Within r2SCAN+rVV10, the ligand transfer Cl* + CF3COOH → CF3COO* + HCl, which hands CF3COO to a top Hf atom (originally bonded to 4 O and 3 Cl) on chlorinated monoclinic HfO2(-111) surface at a Cl coverage of 9.2 nm⁻² (1.31 nm² supercell) (remark: a far lower form of the product probably exists; includes the strain of a crowded layer; the product has a lower form) is found to have a ZPVE correction to ΔE_rxn (separated products relative to separated reactants) of -0.14 eV.
a shorted metal-ferroelectric-metal structure of Pca2_1 ZrO2(001) with W(110) as top and bottom electrodes (8 cation planes thick, bcc W strained to fit the film, abrupt single-domain model, polarization counted from cubic fluorite, with 1 O removed for each outermost cation at its top interface, polarized toward the top interface) was studied in r2SCAN+rVV10 (remark: not checked against measurements), where its zero-field Pz of the mid-film structure (cubic fluorite reference) equals 40.7 μC cm⁻², its D at the film center equals 38.3 μC cm⁻², its mid-film strain along the film normal, referenced to bulk with identical in-plane lattice constants equals 0.4 % and its avg. out-of-plane polar cation–anion offset (bulk) equals 0.29 angstrom.